Computed values

At the HSE06 with spin–orbit coupling level, free holes in tetragonal ZrOTe (P4/nmm, tetragonal) shows a Seebeck coefficient at 600 K (doping 1e+18 per cm³) of 557 μV/K, a Seebeck coefficient at 600 K (doping 1e+19 per cm³) of 364 μV/K, a Seebeck coefficient at 600 K (doping 1e+20 per cm³) of 205 μV/K and a Seebeck coefficient at 600 K (doping 1e+21 per cm³) of 94 μV/K.

At the HSE06 with spin–orbit coupling level, free carriers (electrons) in orthorhombic Sr4RhTaO8 (Cmmm, orthorhombic) shows a Seebeck coefficient at 600 K (doping 1e+18 per cm³) of -571 μV/K, a Seebeck coefficient at 600 K (doping 1e+19 per cm³) of -373 μV/K, a Seebeck coefficient at 600 K (doping 1e+20 per cm³) of -176 μV/K and a Seebeck coefficient at 600 K (doping 1e+21 per cm³) of -55 μV/K.

At the HSE06 with spin–orbit coupling level, free holes in orthorhombic CuInTiS4 (Imma, orthorhombic) shows a Seebeck coefficient at 600 K (doping 1e+18 per cm³) of 561 μV/K, a Seebeck coefficient at 600 K (doping 1e+19 per cm³) of 418 μV/K, a Seebeck coefficient at 600 K (doping 1e+20 per cm³) of 248 μV/K and a Seebeck coefficient at 600 K (doping 1e+21 per cm³) of 128 μV/K.

According to r²SCAN with spin–orbit coupling, free carriers (electrons) in orthorhombic ordered Sn0.75Ge0.25O2 (Immm, orthorhombic) has a Seebeck coefficient at 600 K (doping 1e+18 per cm³) of -392 μV/K, a Seebeck coefficient at 600 K (doping 1e+19 per cm³) of -203 μV/K and a Seebeck coefficient at 600 K (doping 1e+20 per cm³) of -65 μV/K.

According to r²SCAN with spin–orbit coupling, free holes in tetragonal Ba2Sr2As2O (I4/mmm, tetragonal) (remark: The undoped crystal's own electrons and holes change the coefficient by 10 μV/K or more up to 10¹⁸ per cm³ at 900 K, and the second set's often at heavier doping and lower temperature too. Those values hang on the gap, and on giving electrons and holes the same relaxation time. r2SCAN usually makes a gap too narrow. HSE06 gives these bands a gap of 1.07 eV) has a Seebeck coefficient at 600 K (doping 1e+18 per cm³) of 499 μV/K, a Seebeck coefficient at 600 K (doping 1e+19 per cm³) of 306 μV/K, a Seebeck coefficient at 600 K (doping 1e+20 per cm³) of 146 μV/K and a Seebeck coefficient at 600 K (doping 1e+21 per cm³) of 86 μV/K.

At the r²SCAN with spin–orbit coupling level, free holes in orthorhombic SbN2F5 (Immm, orthorhombic) (remark: The holes are so heavy that they may hop rather than move in bands, which the calculation assumes) shows a Seebeck coefficient at 600 K (doping 1e+18 per cm³) of 862 μV/K, a Seebeck coefficient at 600 K (doping 1e+19 per cm³) of 663 μV/K, a Seebeck coefficient at 600 K (doping 1e+20 per cm³) of 465 μV/K and a Seebeck coefficient at 600 K (doping 1e+21 per cm³) of 265 μV/K.

At the r²SCAN with spin–orbit coupling level, electrons in scheelite-type BaWO4 (I41/a) shows a Seebeck coefficient at 600 K (doping 1e+18 per cm³) of -797 μV/K, a Seebeck coefficient at 600 K (doping 1e+19 per cm³) of -599 μV/K, a Seebeck coefficient at 600 K (doping 1e+20 per cm³) of -401 μV/K and a Seebeck coefficient at 600 K (doping 1e+21 per cm³) of -207 μV/K.

According to HSE06 with spin–orbit coupling, free carriers (electrons) in trigonal Ba3MgTa2O9 (barium magnesium tantalate) (P-3m1, trigonal) has a Seebeck coefficient at 600 K (doping 1e+18 per cm³) of -605 μV/K, a Seebeck coefficient at 600 K (doping 1e+19 per cm³) of -409 μV/K, a Seebeck coefficient at 600 K (doping 1e+20 per cm³) of -235 μV/K and a Seebeck coefficient at 600 K (doping 1e+21 per cm³) of -119 μV/K.